{"compound": "Sc4TeSe5", "space_group": "C2, no. 5", "method": "AM05", "mh* (harmonic average over directions) [m₀]": 0.366}
{"compound": "MgPb4S5", "space_group": "C2/m, no. 12", "method": "PBEsol", "theoretical HOMO-LUMO energy gap ΔEHL [eV]": 0.161}
{"compound": "Ti3MnPd4", "space_group": "P4/mmm, no. 123", "system": "(110) slab, 4.4 Å film", "method": "r²SCAN", "remark": "doubtful", "surface energy σ [J m-2]": 1.65}
{"compound": "LaCo2Ga5", "space_group": "Immm, no. 71", "system": "(010) slab, 13.7 Å film", "method": "r²SCAN", "WF [eV]": 4.09}
{"compound": "CsNiC3N3S3", "space_group": "P21/c", "method": "r2SCAN+SOC", "maximum site-projected spin moment [μ_B]": 1.592, "largest magnitude of the atomic orbital moment μL [μ_B]": 0.078}
{"compound": "SnPtS3Te", "space_group": "P3m1, no. 156", "system": "sulfur-site phosphorus (site 2 of 3), 1 in 12", "method": "vdW-DF-C09", "density of states within about 0.4 eV of the Fermi energy [states/eV per atom]": 0.332}
{"compound": "α-diarsenic triselenide", "system": "selenium-site iodine (site 2 of 3), 1 in 24", "method": "r2SCAN+D3(BJ)", "net μ_spin per cell [μ_B]": 1, "maximum site-projected spin moment [μ_B]": 0.333}
{"compound": "TaCrAlC", "space_group": "P6_3mc, no. 186", "system": "(10-10) slab, 12.9 Å film", "method": "PBEsol", "magnetic moment [μB/atom]": 0.09}